Simulation summary

Compound, Symmetry, Method, Remark, Enthalpy of mixing ΔH_mix from the P21/m end members ScSeO3F and LuSeO3F [meV atom⁻¹]
LuScSe2O6F2, Pm, SevenNet-l3i5 (machine-learned potential), doubtful: the cell and its end members may not have kept one structure, 6.462